Computed values

| compound | system | theory | remark | result |
|---|---|---|---|---|
| *CH3C(CH2)(CH3)N → *CH3C(CH2)CH3 + *N on TaSi2(10-12) (Si-terminated) | - | harmonic transition-state theory on r2SCAN+rVV10//rev-vdW-DF2 | the same calculation in rev-vdW-DF2 missed its lab check on barriers; the surface itself rearranges; the barrier may be far too high, as the path may not begin at the reactant's lowest pose | decadic logarithm of the forward rate coefficient in s⁻¹ at 200 °C 4.7; decadic logarithm of the forward rate coefficient in s⁻¹ at 300 °C 6.3; decadic logarithm of the forward rate coefficient in s⁻¹ at 400 °C 7.5; 300 °C reverse rate constant per site at unit coverages, log10(k/s⁻¹) 7.8 |
| the reaction CH2NH* → CHNH* + H* on Ir(111) | - | harmonic transition-state theory on RPBE//rev-vdW-DF2 | the saddle has no imaginary mode on a rigid slab | decadic logarithm of the forward rate coefficient in s⁻¹ at 200 °C 7.1; decadic logarithm of the forward rate coefficient in s⁻¹ at 300 °C 8.2; decadic logarithm of the forward rate coefficient in s⁻¹ at 400 °C 9.0; 300 °C reverse rate constant per site at unit coverages, log10(k/s⁻¹) 4.4; reactive sticking coefficient at 300 °C (log10) -1.9 |
| elementary step *Mo(acac)2 → *Mo(acac) + *acac on the Mo(321) facet | acac: acetylacetonate | harmonic transition-state theory on rev-vdW-DF2 | this method missed its lab check on barriers; an earlier saddle may be higher | decadic logarithm of the forward rate coefficient in s⁻¹ at 200 °C 9.8; decadic logarithm of the forward rate coefficient in s⁻¹ at 300 °C 10.7; decadic logarithm of the forward rate coefficient in s⁻¹ at 400 °C 11.3; 300 °C reverse rate constant per site at unit coverages, log10(k/s⁻¹) 3.4 |
| the reaction HCO* → CO* + H* on Co/Si-terminated CoSi(100) | - | harmonic transition-state theory on RPBE//rev-vdW-DF2 | the saddle is mainly another motion than the bond's breaking | decadic logarithm of the forward rate coefficient in s⁻¹ at 200 °C 10.1; decadic logarithm of the forward rate coefficient in s⁻¹ at 300 °C 10.7; decadic logarithm of the forward rate coefficient in s⁻¹ at 400 °C 11.2; 300 °C reverse rate constant per site at unit coverages, log10(k/s⁻¹) 1.1 |
| *MoF6 + *SiI3 → *MoF5 + *SiFI3 on Si-terminated Mo3Si(110) | - | harmonic transition-state theory on rev-vdW-DF2 | this method missed its lab check on barriers; further bonds break past the saddle | base-10 logarithm of the per-site forward rate constant in s⁻¹ at 200 °C and unit coverages -2.8; base-10 logarithm of the per-site forward rate constant in s⁻¹ at 300 °C and unit coverages -0.3; base-10 logarithm of the per-site forward rate constant in s⁻¹ at 400 °C and unit coverages 1.5; 300 °C reverse rate constant per site at unit coverages, log10(k/s⁻¹) -9.6 |
| the reaction TiCpCl* → Ti(Cp)* + Cl* on N/Ti-terminated TiN(100) | - | harmonic transition-state theory on rev-vdW-DF2 | this method missed its lab check on barriers | decadic logarithm of the forward rate coefficient in s⁻¹ at 200 °C -2.5; decadic logarithm of the forward rate coefficient in s⁻¹ at 300 °C 0.2; decadic logarithm of the forward rate coefficient in s⁻¹ at 400 °C 2.2; 300 °C reverse rate constant per site at unit coverages, log10(k/s⁻¹) 10.6 |
| decomposition of surface-bound Co(CH2CHCH)(CO)3 to surface-bound Co(CO)3 and CH2CHCH on silicon-terminated CoSi2(111) | - | harmonic transition-state theory on optB88-vdW//rev-vdW-DF2 | the same calculation in rev-vdW-DF2 missed its lab check on barriers; further bonds break past the saddle | decadic logarithm of the forward rate coefficient in s⁻¹ at 200 °C 9.0; decadic logarithm of the forward rate coefficient in s⁻¹ at 300 °C 9.6; decadic logarithm of the forward rate coefficient in s⁻¹ at 400 °C 10.1; 300 °C reverse rate constant per site at unit coverages, log10(k/s⁻¹) 3.4 |
| the reaction CH3CH2CH2CH* → CH3CH2CH2C* + H* on Ru(10-11) | - | harmonic transition-state theory on optB88-vdW//rev-vdW-DF2 | the same calculation in rev-vdW-DF2 missed its lab check on barriers | decadic logarithm of the forward rate coefficient in s⁻¹ at 200 °C 11.7; decadic logarithm of the forward rate coefficient in s⁻¹ at 300 °C 12.0; decadic logarithm of the forward rate coefficient in s⁻¹ at 400 °C 12.2; 300 °C reverse rate constant per site at unit coverages, log10(k/s⁻¹) 3.6 |